Simulation summary

ZrPtSSe3 [Cm, monoclinic] by optB88-vdW → electron effective mass m* 0.49 m₀
SiGeS4 [P21, monoclinic] by rVV10 → electron effective mass m* 0.90 m₀
SrPbH2O2ClBr [P3m1, trigonal], 1 + 1 superlattice by SCAN → electron effective mass m* 0.51 m₀
BaSrIn2Sn2H2 [Pm, monoclinic], 1 + 1 superlattice by TASK (remark: doubtful) → electron effective mass m* 0.06 m₀